Relaxed structures from a DFT study of Te on As's site at the Ga core of the Frank partial of vacancy type in GaAs (F-43m)

They can include metastable forms and reference structures, such as a clean host or a free molecule. Learned potentials proposed many of the starting structures, and made any amorphous part.

The defect in the dipole's cell (As307Ga308Te, net moment 1 μB), relaxed in r2SCAN:
616
Lattice="21.3215 -21.2769 -1.8854 20.0624 21.2769 1.9412 0 0 16.0337" pbc="T T T"
As 23.972 -11.871 0.05
Ga 26.291 -11.037 0.028
As 26.297 -8.575 0.031
Ga 28.552 -7.621 0.001
As 33.077 -7.459 0.035
Ga 7.864 -6.641 0.044
As 28.551 -5.206 -0.001
Ga 23.999 -4.543 0.025
As 7.913 -4.172 0.032
Ga 30.609 -3.879 0.022
As 35.296 -3.734 0.049
Ga 10.276 -3.618 -0.031
Ga 3.356 -2.956 0.031
As 24.02 -2.108 0.027
As 3.499 -0.471 0.043
As 37.723 -0.352 0.049
As 19.11 -18.34 0.092
Ga 21.496 -17.577 0.094
As 21.585 -15.114 0.073
Ga 23.942 -14.336 0.06
Ga 16.945 -14.102 0.077
As 17 -11.637 0.07
Ga 19.345 -10.95 0.065
Ga 12.428 -10.405 0.078
As 19.376 -8.5 0.062
As 12.443 -7.951 0.089
Ga 21.697 -7.757 0.051
Ga 14.81 -7.391 0.059
Ga 35.28 -6.262 0.052
As 21.702 -5.312 0.051
As 14.842 -4.96 0.061
Ga 17.186 -4.328 0.066
Ga 37.652 -2.848 0.056
As 17.227 -1.909 0.089
Ga 19.536 -1.169 0.068
Ga 12.693 -0.595 0.094
Ga 14.95 2.117 0.217
As 12.595 1.737 0.87
Ga 9.474 7.566 1.788
As 7.36 6.184 1.939
As 14.093 7.652 1.925
As 9.536 10.025 1.876
Ga 11.689 11.329 1.915
Ga 27.46 -14.289 2.035
As 27.476 -11.785 2.04
Ga 29.69 -10.626 2.016
As 29.767 -8.16 2.031
Ga 25.145 -7.776 2.04
Ga 31.9 -6.786 2.041
As 25.124 -5.32 2.042
Ga 27.419 -4.536 2.025
As 31.913 -4.27 2.039
As 4.506 -3.836 2.033
Ga 6.894 -3.167 2.035
Ga 34.078 -2.932 2.047
Te 27.74 -1.889 2.031
Ga 22.952 -1.231 2.048
As 7.171 -0.654 2.024
As 34.092 -0.308 2.041
Ga 4.814 0.318 2.022
Ga 31.901 0.971 2.031
As 22.974 1.189 2.045
Ga 25.286 1.938 2.034
As 4.969 2.819 2.01
As 32.157 3.462 2.022
Ga 7.375 3.607 2.017
Ga 34.541 4.028 2.024
As 25.303 4.348 2.024
As 18.534 4.525 2.044
Ga 27.65 4.914 2.021
Ga 20.821 5.306 2.027
As 34.65 6.516 2.013
As 27.725 7.35 2.006
As 20.844 7.744 1.994
Ga 30.102 7.861 2.008
Ga 23.159 8.48 1.997
Ga 16.336 8.584 1.964
As 30.122 10.318 2
As 23.187 10.923 1.983
As 16.309 11.026 1.95
Ga 25.527 11.602 1.989
Ga 18.613 11.867 1.965
As 25.563 14.05 1.978
As 18.64 14.322 1.956
Ga 20.979 15.105 1.967
As 21.049 17.564 1.959
As 22.682 -18.405 2.102
Ga 17.941 -17.489 2.094
As 25.119 -15.146 2.067
As 18.064 -15.01 2.081
Ga 20.425 -14.277 2.078
As 20.479 -11.814 2.068
As 13.545 -11.337 2.071
Ga 22.815 -11.048 2.057
Ga 15.897 -10.717 2.074
As 22.836 -8.59 2.054
As 15.92 -8.267 2.074
As 8.957 -7.569 2.055
Ga 18.266 -7.623 2.067
Ga 11.306 -6.965 2.064
As 18.29 -5.187 2.071
As 11.321 -4.482 2.07
Ga 20.602 -4.455 2.06
Ga 13.728 -4.115 2.067
As 20.661 -2.018 2.062
As 13.694 -1.72 2.074
Ga 16.067 -1.075 2.081
Ga 38.96 0.457 2.052
As 16.251 1.316 2.093
Ga 18.517 2.096 2.062
Ga 13.992 5.259 2.127
As 11.568 4.744 2.534
As 12.741 1.498 3.385
As 10.85 6.881 3.665
Ga 12.898 8.275 3.907
As 12.896 10.707 3.924
As 15.153 14.25 3.944
As 17.512 17.6 3.949
As 19.975 20.878 3.949
Ga 26.279 -11.036 4.046
As 26.288 -8.572 4.048
As 12.446 -7.938 4.045
Ga 28.528 -7.587 4.035
As 33.083 -7.473 4.041
Ga 3.357 -2.959 4.029
As 3.504 -0.475 4.001
Ga 1.167 0.398 3.996
Ga 35.374 0.519 4.042
Ga 15.036 2.112 4.028
As 8.552 2.613 4.046
As 35.622 3.05 4.033
Ga 3.75 3.653 3.996
As 28.737 4.102 4.047
As 21.911 4.457 4.038
Ga 31.125 4.474 4.038
Ga 24.22 5.19 4.041
Ga 17.428 5.348 4.047
As 31.209 6.933 4.017
Ga 33.573 7.48 4.02
As 24.271 7.62 4.001
As 17.438 7.78 3.988
Ga 26.612 8.27 3.988
Ga 19.733 8.587 3.999
As 26.642 10.705 3.987
As 19.749 11.035 3.976
Ga 29.015 11.249 4
Ga 15.133 11.771 3.953
Ga 22.075 11.797 3.984
As 22.121 14.253 3.973
Ga 24.474 14.967 3.984
Ga 17.471 15.13 3.957
Ga 19.878 18.401 3.958
As 19.112 -18.341 4.102
Ga 21.498 -17.581 4.107
As 21.584 -15.117 4.085
Ga 23.939 -14.34 4.075
Ga 16.948 -14.102 4.083
As 23.964 -11.874 4.064
As 17.002 -11.638 4.075
Ga 19.348 -10.949 4.073
Ga 12.435 -10.392 4.06
As 19.378 -8.5 4.07
Ga 21.7 -7.758 4.062
Ga 14.81 -7.371 4.084
Ga 7.857 -6.638 4.059
Ga 35.282 -6.264 4.058
As 21.705 -5.313 4.063
As 28.537 -5.183 4.059
As 14.834 -4.934 4.094
Ga 24.002 -4.544 4.065
Ga 17.183 -4.325 4.077
As 7.899 -4.165 4.063
Ga 30.607 -3.875 4.052
As 35.296 -3.735 4.05
Ga 37.651 -2.847 4.063
As 24.018 -2.11 4.067
As 17.227 -1.906 4.066
Ga 19.535 -1.163 4.056
Ga 12.699 -0.787 4.134
As 37.722 -0.351 4.055
Ga 8.244 0.112 4.148
As 30.575 0.515 4.066
As 26.394 1.16 4.061
As 19.554 1.267 4.093
Ga 21.851 2.025 4.057
As 15.167 4.504 4.088
Ga 10.266 -3.644 4.176
Ga 26.244 -1.206 4.246
Ga 29.644 -1.689 4.277
Ga 11.025 3.093 4.25
As 10.345 -1.225 4.815
Ga 28.624 1.812 4.821
Ga 9.56 7.325 5.788
As 9.602 9.874 5.833
As 7.348 6.147 5.902
As 13.995 7.523 5.94
Ga 11.69 11.307 5.924
Ga 27.494 -14.311 6.049
As 27.49 -11.803 6.038
Ga 29.72 -10.674 5.96
As 29.783 -8.197 6.011
Ga 31.908 -6.804 6.046
As 4.47 -3.851 6.042
Ga 4.666 0.339 6.03
As 4.952 2.821 6
As 32.167 3.434 6.039
Ga 7.374 3.599 6.018
Ga 34.54 4.032 6.038
As 25.339 4.354 6.035
Ga 27.675 5.056 6.028
Ga 20.805 5.296 6.044
As 34.654 6.517 6.027
As 27.711 7.454 6.013
As 20.856 7.737 5.999
Ga 30.106 7.884 6.014
Ga 16.249 8.517 5.982
Ga 23.168 8.481 6.003
As 30.131 10.337 6.007
As 23.189 10.922 5.99
As 16.284 10.98 5.963
Ga 25.533 11.583 5.997
Ga 18.592 11.844 5.976
As 25.562 14.036 5.99
As 18.63 14.307 5.964
Ga 20.972 15.097 5.973
As 21.047 17.559 5.963
As 22.694 -18.404 6.115
Ga 17.942 -17.486 6.103
As 25.138 -15.147 6.076
As 18.063 -15.006 6.091
Ga 20.423 -14.273 6.087
As 20.48 -11.81 6.078
As 13.537 -11.313 6.078
Ga 22.814 -11.04 6.068
Ga 15.898 -10.728 6.08
As 22.842 -8.581 6.066
As 15.922 -8.284 6.077
Ga 25.151 -7.757 6.055
As 8.971 -7.574 6.061
Ga 18.265 -7.627 6.076
Ga 11.356 -7.092 6.077
As 25.155 -5.303 6.062
As 18.284 -5.193 6.078
As 11.407 -4.665 6.083
Ga 20.596 -4.461 6.069
Ga 27.416 -4.38 6.058
As 31.931 -4.298 6.057
Ga 13.741 -4.011 6.1
Ga 6.836 -3.167 6.064
Ga 34.092 -2.951 6.058
As 20.618 -2.026 6.075
As 27.743 -1.948 6.084
As 13.845 -1.567 6.141
Ga 22.912 -1.248 6.075
Ga 16.191 -1.032 6.088
As 6.922 -0.638 6.084
As 34.144 -0.331 6.054
Ga 38.97 0.455 6.061
Ga 31.971 0.909 6.059
As 22.939 1.177 6.056
As 16.05 1.37 6.134
Ga 25.219 1.931 6.054
Ga 18.38 2.112 6.082
As 18.505 4.537 6.071
Ga 13.894 5.075 6.074
As 12.107 3.429 6.383
As 10.375 -1.188 7.341
Ga 28.626 1.816 7.295
As 10.706 6.86 7.844
Ga 12.83 8.199 7.936
As 12.877 10.66 7.935
Ga 26.291 -11.036 8.047
Ga 28.547 -7.609 8.027
As 28.542 -5.2 8.041
As 7.913 -4.171 8.049
Ga 30.594 -3.866 8.049
Ga 10.276 -3.618 7.985
Ga 3.357 -2.956 8.048
Ga 8.328 0.208 7.964
Ga 1.166 0.4 8.036
As 30.567 0.507 8.047
As 26.399 1.153 8.04
As 8.584 2.82 8.044
As 35.626 3.049 8.041
Ga 3.77 3.653 8.005
As 28.739 4.119 8.015
As 21.918 4.456 8.043
Ga 31.128 4.491 8.024
Ga 24.221 5.199 8.022
As 31.21 6.947 8.02
Ga 33.572 7.499 8.025
As 24.268 7.626 8.016
As 17.446 7.78 7.982
Ga 26.61 8.271 8.034
Ga 19.739 8.585 7.993
As 26.639 10.704 8.013
As 19.749 11.032 7.981
Ga 29.01 11.248 8.01
Ga 15.112 11.757 7.958
Ga 22.074 11.793 7.99
As 15.147 14.243 7.953
As 22.112 14.247 7.981
Ga 24.461 14.957 7.988
Ga 17.467 15.129 7.964
As 17.513 17.601 7.956
Ga 19.885 18.403 7.966
As 20.002 20.881 7.957
As 19.112 -18.339 8.108
Ga 21.497 -17.576 8.111
As 21.586 -15.113 8.09
Ga 23.943 -14.335 8.077
Ga 16.95 -14.096 8.094
As 23.972 -11.871 8.067
As 17.003 -11.632 8.087
Ga 19.348 -10.946 8.082
Ga 12.429 -10.402 8.095
As 26.297 -8.576 8.051
As 19.379 -8.497 8.08
As 12.444 -7.948 8.106
Ga 21.7 -7.752 8.071
As 33.083 -7.468 8.056
Ga 14.811 -7.39 8.076
Ga 7.864 -6.64 8.061
Ga 35.281 -6.262 8.07
As 21.707 -5.308 8.071
As 14.842 -4.959 8.078
Ga 24.003 -4.531 8.064
Ga 17.185 -4.327 8.084
As 35.298 -3.734 8.07
Ga 37.652 -2.848 8.074
As 24.061 -2.098 8.059
As 17.223 -1.909 8.108
Ga 29.562 -1.689 8.116
Ga 19.53 -1.168 8.092
Ga 26.335 -1.231 8.075
Ga 12.692 -0.594 8.11
As 3.5 -0.471 8.06
As 37.725 -0.352 8.067
Ga 35.377 0.516 8.064
As 19.56 1.262 8.055
Ga 21.856 2.024 8.059
As 15.108 4.52 8.117
Ga 17.383 5.351 8.08
Ga 14.949 2.117 8.233
Ga 10.726 4.354 8.157
As 12.595 1.737 8.887
Ga 9.474 7.564 9.805
As 14.093 7.651 9.94
As 9.537 10.021 9.895
Ga 11.691 11.322 9.933
Ga 29.691 -10.626 10.033
As 29.767 -8.164 10.048
Ga 27.426 -4.387 10.042
As 4.506 -3.836 10.05
As 27.728 -1.951 10.046
As 7.172 -0.654 10.041
Ga 4.814 0.318 10.039
Ga 31.902 1.016 10.048
As 4.969 2.819 10.027
As 32.169 3.492 10.039
Ga 7.375 3.607 10.034
Ga 34.552 4.04 10.041
As 25.301 4.363 10.041
Ga 27.648 4.926 10.037
Ga 20.819 5.309 10.044
As 7.36 6.183 9.956
As 34.656 6.525 10.03
As 27.725 7.359 10.022
As 20.843 7.747 10.011
Ga 30.102 7.87 10.025
Ga 23.157 8.486 10.014
Ga 16.336 8.583 9.98
As 30.123 10.325 10.016
As 23.187 10.927 10
As 16.309 11.025 9.967
Ga 25.528 11.603 10.006
Ga 18.614 11.867 9.982
As 25.563 14.051 9.995
As 18.64 14.322 9.972
Ga 20.98 15.104 9.983
As 21.05 17.564 9.976
As 22.683 -18.405 10.12
Ga 17.944 -17.487 10.111
As 25.12 -15.146 10.084
As 18.067 -15.008 10.098
Ga 20.427 -14.274 10.095
Ga 27.461 -14.289 10.052
As 20.482 -11.81 10.085
As 27.476 -11.786 10.057
As 13.547 -11.333 10.088
Ga 22.818 -11.041 10.074
Ga 15.899 -10.714 10.091
As 22.844 -8.582 10.071
As 15.921 -8.265 10.091
Ga 25.154 -7.757 10.057
As 8.957 -7.567 10.072
Ga 18.267 -7.621 10.084
Ga 11.306 -6.965 10.081
Ga 31.902 -6.793 10.059
As 25.159 -5.303 10.059
As 18.289 -5.185 10.088
As 11.32 -4.482 10.087
Ga 20.602 -4.453 10.077
As 31.917 -4.286 10.056
Ga 13.727 -4.115 10.084
Ga 6.894 -3.167 10.052
Ga 34.07 -2.933 10.065
As 20.662 -2.016 10.079
As 13.69 -1.72 10.091
Ga 22.958 -1.239 10.066
Ga 16.062 -1.074 10.098
As 34.083 -0.3 10.058
Ga 38.963 0.457 10.069
As 22.982 1.187 10.062
As 16.249 1.317 10.11
Ga 25.295 1.957 10.05
Ga 18.514 2.098 10.079
As 18.532 4.527 10.061
Ga 13.992 5.258 10.143
As 11.568 4.743 10.55
As 12.74 1.497 11.402
As 10.85 6.878 11.681
Ga 12.9 8.271 11.923
As 12.899 10.702 11.941
Ga 28.522 -7.577 12.043
Ga 3.357 -2.959 12.046
Ga 29.56 -1.687 11.976
Ga 26.339 -1.24 12.026
As 3.505 -0.476 12.018
Ga 1.168 0.398 12.013
As 30.568 0.506 12.049
Ga 15.035 2.113 12.045
As 35.626 3.052 12.048
Ga 3.751 3.653 12.013
As 31.211 6.945 12.034
Ga 33.576 7.484 12.037
As 24.27 7.628 12.018
As 17.437 7.781 12.005
Ga 26.612 8.274 12.006
Ga 19.733 8.588 12.016
As 26.642 10.708 12.005
As 19.749 11.036 11.994
Ga 29.015 11.25 12.018
Ga 15.134 11.77 11.97
Ga 22.075 11.797 12.002
As 15.155 14.248 11.961
As 22.121 14.254 11.991
Ga 24.474 14.968 12.001
Ga 17.472 15.13 11.974
As 17.513 17.599 11.966
Ga 19.879 18.4 11.975
As 19.977 20.877 11.966
As 19.112 -18.34 12.119
Ga 21.498 -17.581 12.124
As 21.584 -15.117 12.102
Ga 23.939 -14.339 12.092
Ga 16.948 -14.102 12.099
As 23.964 -11.874 12.08
As 17.003 -11.638 12.092
Ga 26.278 -11.036 12.062
Ga 19.348 -10.948 12.089
Ga 12.435 -10.392 12.077
As 26.288 -8.574 12.062
As 19.38 -8.498 12.087
As 12.446 -7.938 12.062
Ga 21.702 -7.754 12.076
As 33.089 -7.482 12.054
Ga 14.809 -7.371 12.101
Ga 7.857 -6.638 12.077
Ga 35.283 -6.264 12.074
As 21.709 -5.31 12.077
As 28.527 -5.178 12.052
As 14.833 -4.934 12.111
Ga 24.006 -4.533 12.06
Ga 17.182 -4.324 12.093
As 7.898 -4.165 12.081
Ga 30.59 -3.864 12.06
As 35.298 -3.735 12.064
Ga 37.651 -2.847 12.08
As 24.063 -2.101 12.069
As 17.223 -1.905 12.081
Ga 19.529 -1.162 12.067
As 37.724 -0.351 12.07
Ga 35.376 0.519 12.052
As 26.399 1.147 12.058
As 19.553 1.268 12.108
Ga 21.852 2.026 12.065
As 8.552 2.613 12.063
As 28.74 4.112 12.059
As 15.166 4.505 12.105
As 21.91 4.459 12.054
Ga 31.127 4.49 12.051
Ga 24.216 5.2 12.055
Ga 17.427 5.348 12.064
Ga 10.265 -3.644 12.193
Ga 12.697 -0.787 12.152
Ga 8.244 0.112 12.165
Ga 11.025 3.092 12.267
As 10.345 -1.225 12.833
Ga 28.625 1.814 12.797
Ga 9.56 7.323 13.805
As 9.602 9.87 13.849
As 7.348 6.146 13.919
Ga 11.692 11.3 13.941
Ga 29.721 -10.675 13.973
As 29.783 -8.197 14.015
Ga 31.908 -6.804 14.049
As 27.742 -1.949 14.026
Ga 4.666 0.339 14.048
Ga 31.971 0.907 14.04
Ga 25.219 1.931 14.042
As 4.952 2.821 14.017
As 32.167 3.433 14.04
Ga 7.374 3.599 14.035
Ga 34.54 4.032 14.05
As 25.339 4.354 14.04
Ga 27.674 5.056 14.041
As 34.654 6.517 14.043
As 13.995 7.522 13.958
As 27.711 7.454 14.03
As 20.856 7.737 14.017
Ga 30.106 7.884 14.034
Ga 16.249 8.516 13.999
Ga 23.168 8.481 14.023
As 30.131 10.336 14.026
As 23.188 10.922 14.008
As 16.284 10.979 13.981
Ga 25.533 11.583 14.015
Ga 18.592 11.844 13.994
As 25.562 14.036 14.008
As 18.63 14.307 13.982
Ga 20.972 15.097 13.991
As 21.048 17.559 13.981
As 22.694 -18.404 14.132
Ga 17.94 -17.487 14.12
As 25.137 -15.147 14.093
As 18.062 -15.007 14.107
Ga 20.422 -14.274 14.104
Ga 27.494 -14.311 14.065
As 20.479 -11.81 14.094
As 27.49 -11.803 14.053
As 13.535 -11.317 14.095
Ga 22.813 -11.04 14.084
Ga 15.896 -10.73 14.096
As 22.842 -8.581 14.081
As 15.921 -8.286 14.093
Ga 25.151 -7.758 14.066
As 8.971 -7.575 14.079
Ga 18.264 -7.629 14.091
Ga 11.355 -7.093 14.094
As 25.154 -5.304 14.063
As 18.284 -5.194 14.093
As 11.406 -4.666 14.101
Ga 20.596 -4.461 14.079
Ga 27.415 -4.381 14.05
As 31.931 -4.298 14.051
Ga 13.74 -4.011 14.118
As 4.47 -3.851 14.059
Ga 6.836 -3.167 14.081
Ga 34.092 -2.951 14.069
As 20.619 -2.026 14.078
Ga 22.913 -1.249 14.054
Ga 16.191 -1.032 14.104
As 6.922 -0.638 14.101
As 34.144 -0.331 14.063
Ga 38.97 0.455 14.076
As 22.939 1.177 14.064
Ga 18.38 2.112 14.096
As 18.504 4.537 14.088
Ga 13.893 5.075 14.092
Ga 20.804 5.296 14.059
As 13.844 -1.567 14.159
As 16.049 1.37 14.151
As 12.106 3.429 14.4
Ga 28.624 1.814 15.27
As 10.375 -1.188 15.359
Ga 29.646 -1.693 15.825
Ga 26.242 -1.198 15.858
As 10.706 6.86 15.862
Ga 8.328 0.208 15.981
As 30.572 0.515 16.031
As 26.394 1.167 16.037
Ga 3.77 3.653 16.022
As 28.736 4.108 16.026
Ga 31.126 4.476 16.036
Ga 24.226 5.188 16.035
As 31.209 6.935 16.036
Ga 33.57 7.494 16.042
As 24.269 7.619 16.032
As 17.446 7.78 16
Ga 12.83 8.199 15.955
Ga 19.739 8.585 16.01
As 12.877 10.66 15.954
As 26.638 10.701 16.03
As 19.749 11.032 15.999
Ga 29.009 11.246 16.028
Ga 15.112 11.757 15.975
Ga 22.074 11.792 16.008
As 15.147 14.243 15.969
As 22.112 14.246 15.998
Ga 24.461 14.957 16.005
Ga 17.467 15.129 15.982
As 17.513 17.601 15.973
Ga 19.885 18.404 15.983
As 20.002 20.881 15.974
Ga 1.165 0.4 16.053
Ga 35.375 0.517 16.074
As 19.56 1.26 16.07
Ga 21.855 2.023 16.067
As 8.584 2.82 16.062
As 35.622 3.048 16.056
As 15.108 4.519 16.135
As 21.919 4.455 16.058
Ga 17.383 5.35 16.097
Ga 26.61 8.267 16.051
Ga 10.726 4.353 16.175
